Simulation summary

[HISS] orthorhombic CuSrO2(100) slab (Cmcm), 8.9 Å film (remark: doubtful: it includes the strain energy of another functional's geometry): surface energy σ = 1.07 J m⁻²
[r2SCAN+D3(BJ)-ATM] La3Pt2Ge4 (C2/m), (010) surface, 4.3 Å film (remark: doubtful: it includes the strain energy of another functional's geometry): surface energy σ = 1.32 J m⁻²
[r²SCAN] tetragonal Zn2Cd3Te5(100) slab (I-4m2), 4.5 Å film: surface energy σ = 0.24 J m⁻²
[mBEEF] trigonal SnGa2Co2(0001) slab (P-3m1), 9.7 Å film (remark: doubtful: it includes the strain energy of another functional's geometry): surface energy σ = 1.58 J m⁻²
[r2SCAN+SOC] tetragonal Ga2Nb2Ti(100) slab (P4/mbm), 13.6 Å film (remark: doubtful: it includes the strain energy of another functional's geometry): surface energy σ = 2.64 J m⁻²
[r2SCAN+SOC] cubic PtRhScMg(110) slab (F-43m), 8.9 Å film (remark: doubtful: it includes the strain energy of another functional's geometry): surface energy σ = 1.59 J m⁻²
[SevenNet-l3i5 (machine-learned potential)] rhombohedral ZnLa3N(11-20) slab (R-3c), 14.1 Å film: surface energy σ = 0.35 J m⁻²
[GGA-PBEsol] rhombohedral Ni4Pt3(11-20) slab (R3m), 5.3 Å film: surface energy σ = 2.38 J m⁻²